DFT results

formula  space group  method  ΔE_f [eV atom⁻¹]
TaNa3O4  No. 15  r2SCAN  -2.52
LaCa2Ba3Si3  No. 129  PBE  -0.41
ordered Cd0.6Zn0.4Cl2  No. 166  r2SCAN  -1.28
ThNdP3Se  No. 11  r2SCAN  -1.47
Cs2BeSiO4  F-43m  r2SCAN  -2.56
Mg2GeS4  Fd-3m  r2SCAN  -1.06
Zr2InCBi  No. 160  r2SCAN  -0.60